At the PBE level, Cd2Zn3S5 in R3m (+3.6% biaxial strain in the (0001) plane) shows a mean atomic volume of 23.8 Å^3/atom. At the PET-OMat-S (machine-learned potential) level, Fe3Co2 in C2/m ((010) biaxial strain, ε = +2%) shows a mean atomic volume of 11.7 Å^3/atom.